Computed values

1. baddeleyite (zirconium(IV) oxide), N-for-O substitution next to a N-for-O substitution (N_O–N_O), charge +3, spin 1/2, on the O site with 3 Zr at a mean 2.09 Å and the O site with 3 Zr at a mean 2.09 Å, about C1 symmetry, nucleus: O with 4 Zr at 2.10 to 2.39 Å, 2.72 Å from the atom with the most spin: PBEsol on HSE06 geometries isotropic ¹⁷O hyperfine coupling a -3.43 MHz, axial ¹⁷O hyperfine coupling b (A∥ = a + 2b) -1.60 MHz, quadrupole coupling eQVzz/h of ¹⁷O 0.62 MHz, net spin on the atom (in its Voronoi cell) 0.011 electrons
2. hafnon (hafnium(IV) silicate), La-for-Hf substitution next to a Ti-for-Hf substitution (La_Hf–Ti_Hf), charge +1, spin 1, about C1 symmetry, nucleus: Si with 4 O at 1.60 to 1.64 Å, 1.64 Å from the atom with the most spin: PBEsol on HSE06 geometries (remark: the isotropic part lacks core polarization) isotropic ²⁹Si hyperfine coupling a 10.4 MHz, axial ²⁹Si hyperfine coupling b (A∥ = a + 2b) -0.46 MHz
3. hydroxylated rutile SnO2(110), 4.7 OH_t and 4.7 OH_b per nm², surface O atom (bonded to 2 Sn, and to Ga of the adsorbate; 0.7 Å below the adsorbate-free surface's top heavy atom; one of 2 alike) beside the adsorbed product of the step O-H* + O-GaMe2* → (O)2GaMe* + CH4 (earlier: GaMe3 binds at O-H and loses Me as CH4), surface concentration Γ = 0.78 nm⁻²: r2SCAN ΔSCF on r2SCAN+rVV10 geometries (remark: its lab check passed, but had no case like this; the product may have lower forms) core-level O 1s binding energy (from the vacuum level of the adsorbate-free surface, calibrated to one measured line) 535.40 eV, core-level O 1s binding-energy shift (relative to the substrate's own line) -0.60 eV, initial-state part of the O 1s shift (relative to the substrate's own line) -0.61 eV, final-state (screening) part of the O 1s shift (relative to the substrate's own line) 0.01 eV
4. tetragonal strontium titanium trioxide (#140), Pt-for-Ti substitution (Pt_Ti), spin-polarized, total moment 1 μB at charge state +1 and 0 μB at charge state 0: HSE06 hybrid DFT (remark: the carrier changes its orbital on the way; depends on the cell's size; may include a distortion of the host itself; from an extrapolated curve; such barriers missed their lab check, and real ones can be far lower) classical capture barrier from the configuration-coordinate curves (hole capture at charge 0) 0.02 eV
5. cobalt metal (Co) (#194), free-standing (0001) slab, 0.79 nm thick,, 4 layers of atoms, upper face decorated with ordered oxygen adatoms at an areal density of 9.6 nm⁻²: DFT (PBEsol) height of O above the film's highest atom 1.05 Å, shortest distance from adsorbed O to Co 1.80 Å
6. surplus Co atom in BPSG with three B and two P atoms per 14 Si atoms, charge state 0, ground-state site in each structural model, averaged over models: DD-PBE0 on r2SCAN geometries (remark: not checked against measurements; the glass is a bond-switching model) solution energy (against a free Co atom) -1.97 eV
7. gaseous Si(OMe)2(OiPr), name: isopropoxodimethoxosilicon: binary-encounter-Bethe (BEB) theory on G0W0 levels//ωB97X-D3(BJ) (remark: this method missed its lab check) peak total electron-impact ionization cross section 23.0 Å²
8. amorphous In-Ga-Zn-O (In:Ga:Zn = 1:2:1), Ga atom (bonded to 4 O and 1 H; to 4 O without the defect; 1.86 Å from the defect) at interstitial H (charge -1; as H on metal; nearest metals Zn at 1.6 Å, Ga at 1.9 Å, Ga at 3.0 Å, Ga at 3.1 Å and Ga at 3.2 Å): HSE06 on r2SCAN geometries (remark: such values missed their lab check; a learned potential made the glass; usually not the lowest form at this charge) quadrupole coupling C_Q of ⁷¹Ga 17.7 MHz
9. monoclinic diarsenic triselenide, Mn in an interstitial position (Mn_i): HSE06 hybrid DFT (remark: a lower state may be missing; a charge may not be stable; a further charge may be stable; this method missed its lab check) lowest stable charge -3 e
10. amorphous In-Zn-O with In:Zn = 5:1, In atom (bonded to 5 O; 3.42 Å from the defect) at interstitial H (charge -1; as H on metal; nearest metals Zn at 1.7 Å, In at 1.9 Å, In at 2.3 Å, In at 3.1 Å and In at 3.4 Å): LAK on r2SCAN geometries (remark: such values missed their lab check, which had only other elements; a learned potential made the glass; usually not the lowest form at this charge) quadrupole coupling C_Q of ¹¹⁵In 132 MHz
11. carborundum (SiC) (#186), V substituting for Si at the Si core of an intrinsic (vacancy-type) Frank partial, 4H polytype, b = 1/4[0001], line direction ⟨11-20⟩, fault plane (0001), lowest-energy core found, one defect every 12.3 Å along the line: HSE06 on r2SCAN geometries (remark: the same calculation in r2SCAN missed its lab check in Si) binding energy to the dislocation (positive if they attract, Fermi level 0.59 eV above the valence band) 1.12 eV, binding energy to the dislocation (positive if they attract, Fermi level 2.27 eV above the valence band) 1.30 eV
12. iridium monosilicide (IrSi) (#62), Mn-for-Si substitution (Mn_Si): RPBE on r2SCAN geometries (remark: not checked against measurements) solution energy (against bulk Mn and bulk Si) 2.02 eV